Simulation summary

formula & space group & system & theory & remark & result \\
\hline
hexagonal WC & P-6m2 & Ge diffusion by exchange with a vacancy, occupying the W lattice site, associated with a missing W atom & RPBE on r²SCAN geometries & not checked against measurements; activation energies built on it missed their lab check & in-plane migration barrier, (001) plane 3.34 eV; E$_{m}$ (3D), upper bound 4.03 eV; energy of the highest solute–vacancy exchange transition state above the lowest-energy solute–vacancy pair 0.37 eV \\
cubic HfC & Fm-3m & migration of the Ag interstitial & optB86b-vdW on r²SCAN geometries & not checked against measurements & barrier to long-range 3D migration 2.58 eV; dissolution energy of Ag at the rate-limiting saddle point (reference: bulk silver) 10.87 eV; relative energy of the true interstitial configuration, referenced to the most stable configuration with the atom on a host site 1.59 eV; interstitial migration energy E$_{m}$ along a path that never takes a substitutional site 0.99 eV \\
hexagonal MoP & P-6m2 & Ni diffusion by exchange with a vacancy, occupying the Mo lattice site, associated with a missing Mo atom & PBEsol on r²SCAN geometries & not checked against measurements; activation energies built on it missed their lab check & in-plane migration barrier, (001) plane 3.83 eV; E$_{m}$ (3D), upper bound 5.38 eV; energy of the highest solute–vacancy exchange transition state above the lowest-energy solute–vacancy pair 0.61 eV \\
diffusion of the pair of substitutional P and a vacancy on Ni sites along the Σ9 (221)[1-10] symmetric tilt grain boundary in CsCl-type NiAl & - & - & PBEsol & not checked against measurements; a path might leave an antisite behind; a lower path may exist & activation energy for migration along [11-4] 2.71 eV; lowest-direction migration energy relative to bulk 0.17 eV; migration barrier in the easiest direction minus the bulk's, plus the segregation energy -1.61 eV \\
orthorhombic TiSi & Pnma & Hf diffusion by exchange with a vacancy, substituting for Ti, with an Ti vacancy partner, cell setting b < c < a & PBEsol on r²SCAN geometries & not checked against measurements; activation energies built on it missed their lab check & E$_{m}$ along [010] 3.54 eV; E$_{m}$ (3D), upper bound 4.06 eV; energy of the highest solute–vacancy exchange transition state above the lowest-energy solute–vacancy pair 3.30 eV \\
hexagonal V$_{2}$AlC & P6$_{3}$/mmc & Au diffusion by exchange with a vacancy, occupying the Al lattice site, associated with a missing Al atom & PBEsol on r²SCAN geometries & not checked against measurements; activation energies built on it missed their lab check & in-plane migration barrier, (001) plane 0.76 eV; energy of the highest solute–vacancy exchange transition state above the lowest-energy solute–vacancy pair 0.76 eV \\
cubic RuSi & Pm-3m & Mo diffusion by exchange with a vacancy, occupying the Si lattice site, associated with a missing Si atom & r²SCAN & not checked against measurements; an upper bound; activation energies built on it missed their lab check & barrier to long-range 3D migration 3.26 eV; energy of the highest solute–vacancy exchange transition state above the lowest-energy solute–vacancy pair 2.49 eV \\
diffusion of the F interstitial or interstitialcy in bulk rock-salt TiN & - & - & PBEsol & not checked against measurements & activation barrier for migration 1.18 eV \\
cubic IrAl & Pm-3m & Sn diffusion by exchange with a vacancy, occupying the Al lattice site, associated with a missing Al atom & PBEsol on r²SCAN geometries & not checked against measurements; an upper bound; activation energies built on it missed their lab check & barrier to long-range 3D migration 2.22 eV; energy of the highest solute–vacancy exchange transition state above the lowest-energy solute–vacancy pair 2.09 eV \\
cubic RuTi & Pm-3m & In diffusion by exchange with a vacancy, occupying the Ti lattice site, associated with a missing Ti atom & r²SCAN & not checked against measurements; an upper bound; activation energies built on it missed their lab check & barrier to long-range 3D migration 2.59 eV; energy of the highest solute–vacancy exchange transition state above the lowest-energy solute–vacancy pair 2.41 eV \\
NbSi2 & P6222 & Rh migration by the vacancy mechanism, on Nb's site, paired with a vacancy of Nb & optB86b-vdW on r²SCAN geometries & not checked against measurements; an upper bound; activation energies built on it missed their lab check & E$_{m}$ along [001] 4.73 eV; E$_{m}$ (3D), upper bound 4.89 eV; energy of the highest solute–vacancy exchange transition state above the lowest-energy solute–vacancy pair 3.79 eV \\
cubic Y2O3 & Ia-3 & Co migration by the interstitial mechanism, path: the lowest for long-range travel, charge +1 & r²SCAN & not checked against measurements & migration energy ΔE$_{m}$ 1.09 eV; volume of migration, defined as +∂E$_{m}$/∂p 2.7 Å3 \\
trigonal W$_{2}$C & P-31m & Au diffusion by exchange with a vacancy, occupying the W lattice site, associated with a missing W atom & RPBE on r²SCAN geometries & not checked against measurements; activation energies built on it missed their lab check & E$_{m}$ along [001] 3.29 eV; E$_{m}$ (3D), upper bound 3.35 eV; energy of the highest solute–vacancy exchange transition state above the lowest-energy solute–vacancy pair 2.45 eV \\
hexagonal NbB$_{2}$ & P6/mmm & Al diffusion by exchange with a vacancy, occupying the Nb lattice site, associated with a missing Nb atom & HSE06 on r²SCAN geometries & not checked against measurements; a hybrid on so coarse a k-mesh is unreliable in a metal; activation energies built on it missed their lab check & in-plane migration barrier, (001) plane 5.21 eV \\
zinc blende BN & - & migration of the Mo interstitial, path: the lowest for long-range travel, charge +2 & PBEsol & not checked against measurements & migration energy ΔE$_{m}$ 1.64 eV \\
CaF2 & Fm-3m & Cu migration by the interstitial mechanism, path: the lowest for long-range travel, charge +2 & PBEsol & not checked against measurements & migration energy ΔE$_{m}$ 1.91 eV \\
CuAu-type InGaAs$_{2}$ & - & migration of the Se$_{As}$–Va$_{As}$ pair, an ordered alloy, path: the lowest for long-range travel within one plane, charge +2 & PBEsol & the pair may not be bound; not checked against measurements & migration energy ΔE$_{m}$ 2.11 eV \\
tetragonal Ru$_{2}$Al$_{3}$ & I4/mmm & Pt diffusion by exchange with a vacancy, occupying the Ru lattice site, associated with a missing Ru atom & optB86b-vdW on r²SCAN geometries & not checked against measurements; an upper bound; activation energies built on it missed their lab check & in-plane migration barrier, (001) plane 3.25 eV; E$_{m}$ (3D), upper bound 6.57 eV; energy of the highest solute–vacancy exchange transition state above the lowest-energy solute–vacancy pair 2.92 eV \\
tetragonal WSi$_{2}$ & I4/mmm & migration of the Fe interstitial & optB86b-vdW on r²SCAN geometries & not checked against measurements; a lower path may be missing & E$_{m}$ along [001] 2.96 eV; barrier to long-range 3D migration 3.24 eV \\
TiC & Fm-3m & Sb migration by the vacancy mechanism, on Ti's site, paired with a vacancy of Ti & PBEsol on r²SCAN geometries & not checked against measurements; a lower path may be missing; activation energies built on it missed their lab check & barrier to long-range 3D migration 5.23 eV; energy of the highest solute–vacancy exchange transition state above the lowest-energy solute–vacancy pair 5.21 eV \\
cubic HfN & Fm-3m & In diffusion by exchange with a vacancy, occupying the N lattice site, associated with a missing N atom & PBEsol on r²SCAN geometries & not checked against measurements; activation energies built on it missed their lab check & barrier to long-range 3D migration 3.31 eV; energy of the highest solute–vacancy exchange transition state above the lowest-energy solute–vacancy pair 2.74 eV \\
orthorhombic ZrSi$_{2}$ & Cmcm & Ta diffusion by exchange with a vacancy, replacing Zr, paired with a vacancy on the Zr sublattice, axis lengths c < a < b & optB86b-vdW on r²SCAN geometries & not checked against measurements; activation energies built on it missed their lab check & in-plane migration barrier, (010) plane 5.27 eV; E$_{m}$ (3D), upper bound 5.96 eV; energy of the highest solute–vacancy exchange transition state above the lowest-energy solute–vacancy pair 5.27 eV \\
PtAl2 & Fm-3m & Sb migration by the vacancy mechanism, on Al's site, paired with a vacancy of Al & r²SCAN & not checked against measurements; activation energies built on it missed their lab check & barrier to long-range 3D migration 1.44 eV; energy of the highest solute–vacancy exchange transition state above the lowest-energy solute–vacancy pair 1.44 eV \\
hexagonal Ta$_{5}$N$_{6}$ & P6$_{3}$/mcm & migration of the Co interstitial & r²SCAN & not checked against measurements; the ideal crystal is unstable in this method; a lower path may be missing; may be a little too low, as the path may rely on the cell's periodic images & in-plane migration barrier, (001) plane 3.55 eV; E$_{m}$ (3D), upper bound 6.90 eV; dissolution energy of Co at the rate-limiting saddle point (reference: bulk cobalt) 5.83 eV \\
cubic Mo$_{3}$Al & Pm-3n & Mg diffusion by exchange with a vacancy, occupying the Mo lattice site, associated with a missing Mo atom & RPBE on r²SCAN geometries & not checked against measurements; an upper bound; activation energies built on it missed their lab check & E$_{m}$ along [010] 3.61 eV; E$_{m}$ (3D), upper bound 3.84 eV; energy of the highest solute–vacancy exchange transition state above the lowest-energy solute–vacancy pair 2.32 eV \\
cubic ScAl & Pm-3m & Ag diffusion by exchange with a vacancy, occupying the Al lattice site, associated with a missing Al atom & r²SCAN & not checked against measurements; the whole cell distorts, so it may depend on the cell's size; an upper bound; activation energies built on it missed their lab check & barrier to long-range 3D migration 2.71 eV; energy of the highest solute–vacancy exchange transition state above the lowest-energy solute–vacancy pair 2.33 eV \\
cubic Mo$_{3}$Si & Pm-3n & Au diffusion by exchange with a vacancy, occupying the Mo lattice site, associated with a missing Mo atom & PBEsol on r²SCAN geometries & not checked against measurements; an upper bound; activation energies built on it missed their lab check & E$_{m}$ along [010] 3.32 eV; E$_{m}$ (3D), upper bound 3.63 eV; energy of the highest solute–vacancy exchange transition state above the lowest-energy solute–vacancy pair 1.80 eV \\
diffusion of the interstitial N along the coincidence interface of Al-terminated θ-CuAl2(001) with Ta-terminated WC-type TaN(0001) & - & lattices matched 3:15 by surface cells, in-plane rotation 15°, TaN lattice strained to fit by 0.1% and -3.7% & RPBE & the same calculation in r2SCAN missed its lab check; an idealized interface; some host atoms leave their sites in the lowest form & activation energy for migration along [010] 1.71 eV; activation energy for migration along [-100] 1.71 eV; lowest-direction migration energy relative to bulk 0.21 eV; migration barrier in the easiest direction minus the bulk's, plus the segregation energy -0.26 eV \\
fcc Au & - & migration of the Re$_{Au}$–Va$_{Au}$ pair, path: the lowest for long-range travel & PBEsol & - & migration energy ΔE$_{m}$ 1.73 eV \\
diffusion of the pair of substitutional Sn and a vacancy on Si sites in bulk tetragonal MoSi2 & - & - & r²SCAN & this method missed its lab check & activation barrier for migration 0.85 eV \\
hexagonal TaB$_{2}$ & P6/mmm & Ti diffusion by exchange with a vacancy, occupying the Ta lattice site, associated with a missing Ta atom & RPBE on r²SCAN geometries & not checked against measurements; activation energies built on it missed their lab check & in-plane migration barrier, (001) plane 6.05 eV; E$_{m}$ (3D), upper bound 8.02 eV; energy of the highest solute–vacancy exchange transition state above the lowest-energy solute–vacancy pair 4.97 eV \\
Ni3Si & Pm-3m & Y migration by the vacancy mechanism, on Ni's site, paired with a vacancy of Ni & RPBE on r²SCAN geometries & not checked against measurements; activation energies built on it missed their lab check & barrier to long-range 3D migration 1.83 eV; energy of the highest solute–vacancy exchange transition state above the lowest-energy solute–vacancy pair 1.83 eV \\